DFT results

Cu3Se4 [R-3m, no. 166]; r2SCAN, from the Fermi surface; mean intraband plasma frequency at the r2SCAN level 3.20 eV
LiBeP [P4/nmm, no. 129]; HSE06; calculated electronic band gap 1.77 eV
Al2Ti3Si2O13 [P312]; r2SCAN; ion-clamped dielectric constant (r²SCAN) 4.02
Cu5AlTe4 [I-42m, no. 121]; r2SCAN+rVV10; ρ 6.41 g/cm^3; E_hull (compound itself excluded from the hull) 160 meV per atom; cohesive energy 3.46 eV/atom; total density of states (TDOS) at EF 0.03 per eV per atom
Ca9Mg2Si2Te7 [I4/mmm, no. 139]; HSE06; formation energy per atom -1.40 eV/atom
Pt2SiS6 [C2/m]; r2SCAN+rVV10; phononic thermal conductivity κph parallel to the crystallographic a axis at 300 K from the BTE at the r2SCAN level 3.20 W/mK; b-axis lattice thermal conductivity at 300 K from the Boltzmann transport equation with r2SCAN 63.77 W/mK; c-axis phonon thermal conductivity κph at T = 300 K (Boltzmann transport equation, r²SCAN meta-GGA) 29.33 W/mK; r2SCAN BTE mean free path Λ50 at 50% thermal conductivity accumulation at 300 K 127.8 nm; mean κ_lat at 300 K with no phonon–isotope scattering (r2SCAN phonon BTE) 36.79 W/mK; proportion of heat-carrying phonon scattering due to four-phonon interactions in an r2SCAN BTE calculation at 300 K 3.7 %
CsLaCuTe3 [Cmcm, no. 63]; optB86b-vdW; ρ 5.44 g/cm^3; E_hull (compound itself excluded from the hull) 89 meV per atom; total density of states (TDOS) at EF 0.89 per eV per atom
Ti3V2Sn3 [P63/mcm, no. 193], (10-12) surface plane; r2SCAN; surface energy γ 1.42 J m-2
NdSmO3 [R-3]; HSE06+D3 (remark: 4f levels left out); calculated minimum vertical gap between the valence and conduction bands 5.76 eV
La6Ni6P16S [Cm, no. 8], (11-1) surface plane, spin-paired calculation; r2SCAN; surface energy γ 1.08 J m-2
MgHfIr2 [Fm-3m, no. 225]; r2SCAN; phonon-limited resistivity at 300 K along the most conductive direction (r2SCAN) 9.81 μΩ-cm; ρ_max/ρ_min over crystal directions in r2SCAN 1.00; phonon-limited resistivity at 77 K from the Ziman formula (r2SCAN) 1.66 μΩ-cm; temperature coefficient of resistivity (TCR) due to electron-phonon scattering at 300 K, calculated with r2SCAN 0.360 % per K; τ_Drude(300 K) 219.6 fs; plasma energy ħω_p (r2SCAN) 1.51 eV
ZnAl2S4 [Fd-3m]; G₀W₀@r2SCAN; hole Fermi-surface complexity factor from one-shot GW 20.8; mh* (G0W0, lightest direction) 0.75 m0; mh* (G0W0, heaviest direction) 0.75 m0; assured hole Fermi-surface complexity factor Nv*K* at the G₀W₀ level 12.7; assured G0W0 hole DOS effective mass 4.44 m0
HfGeI6 [R3, no. 146]; HSE06; calculated electronic band gap 2.83 eV
Sc2TiO5 [Cmcm], carriers: holes; PBEsol, with HSE06's band energies; mobility of holes along the most favourable axis, computed using full matrix elements 30 cm²/Vs; hole weighted mobility μw (mobility × DOS mass^(3/2)) 74 cm²/Vs; hole momentum relaxation time 16 fs; abs(S) at nh = 10¹⁸ cm⁻³ (same model) 560 μV K⁻¹; ρ_acoustic/ρ_total for holes, to the nearest 5% 0.00 %; hole density-of-states effective mass (HSE06 bands) 2.60 m0
Ag3Ir5S9 [R-3, no. 148]; HSE06; calculated electronic band gap Eg with SOC included 1.82 eV; ρ 8.13 g/cm^3; E_hull (compound itself excluded from the hull) 48 meV per atom
ordered RbBaSb0.5P0.5 [P-6m2, no. 187]; r2SCAN; ρ 4.49 g/cm^3; E_hull (compound itself excluded from the hull) 50 meV per atom; cohesive energy 2.81 eV/atom
Al2HfO5 [Cmcm, no. 63], temperature: 300, carriers: holes, doping: 19; r2SCAN; hole drift mobility along the second-best axis at T = 300 K from AMSET 10 cm²/Vs; fraction of hole scattering due to polar phonons in the pure crystal at 300 K 99 %; Fröhlich scattering rate for holes in the pristine material at 300 K 105.9 per ps; hole drift mobility μ computed using AMSET at a carrier density of 10¹⁹ cm⁻³ and 300 K 15 cm²/Vs; AMSET-predicted p-type electrical conductivity at a carrier density of 10¹⁹ cm⁻³ and T = 300 K 24 S/cm; peak thermoelectric power factor (PF) for holes along the most favorable axis calculated with AMSET at 300 K 11.6 μW/(cm K²)
BaZr2Ti4O13 [C2/m, no. 12]; r2SCANh; calculated electronic band gap 4.04 eV
ScAlRhTa3O6F12 [P-1, no. 2]; r2SCAN+rVV10; formation energy per atom -3.21 eV/atom
TaWReBe [F-43m, no. 216], (111) surface plane; r2SCAN (remark: perhaps lowered by a distortion); surface energy γ 2.25 J m-2
BaMgO2 [P3121]; r2SCAN; electronic part of the relative permittivity (εel) 3.40; frequency of the lowest Γ-point optical mode 85 1/cm; maximum zone-center phonon frequency with LO-TO splitting 669 1/cm; mean wavenumber of the polar vibrational modes 183 1/cm
BaZnOS (barium zinc oxysulfide) [Cmcm, no. 63]; HSE06; formation energy per atom -1.93 eV/atom
Ir2HfGa [I4/mmm, no. 139]; PBEsol; shear elastic modulus 94 GPa; Young's modulus of elasticity 250 GPa
CrB4O6N [F-43m, no. 216], temperature: 300, grain: 20; Boltzmann equation in r2SCAN+U; mean phonon Γ/ω at 300 K (r2SCAN+U BTE) 0.26 %; proportion of κ_lat due to intermode phonon tunnelling at 300 K (Boltzmann transport, r²SCAN+U) 0.35 %
Mg2Pt3O8 [P63mc], temperature: 300; r2SCAN; c-axis phonon thermal conductivity κph at T = 300 K (Boltzmann transport equation, r²SCAN meta-GGA) 7.32 W/mK
Sn2As5 [C2/m, no. 12]; r2SCAN; ρ 4.75 g/cm^3; E_hull (compound itself excluded from the hull) 30 meV per atom; cohesive energy 3.00 eV/atom
Cs2TlSc(BO3)2 [P21, no. 4]; r2SCAN; calculated electronic band gap 3.49 eV
Cu3Ge5P6 [I-43m, no. 217]; r2SCAN; magnetic moment per atom 0.00 Bohr magnetons per atom
SrMg(TeO3)2 [P21/c, no. 14]; Boltzmann equation in r2SCAN; coherence fraction κC/(κP + κC) at 300 K from r2SCAN BTE calculations 36.00 %; κph anisotropy ratio (max/min, 300 K, r2SCAN-BTE) 1.56; minimum principal component of κph(300 K) from the BTE at the r²SCAN level 0.98 W/mK; mean phonon Γ/ω at 300 K (r2SCAN BTE) 4.20 %; average lattice thermal conductivity at 300 K (r2SCAN) 1.17 W/mK
ScInSb2B3N3Te6 [P3]; rev-vdW-DF2; formation energy per atom -0.75 eV/atom
AgCuRh2O4 [R-3m, no. 166]; r2SCAN+U; compression modulus 171 GPa
ScTiB4 [Pmmm], (021) surface; r2SCAN; surface energy γ 2.87 J m-2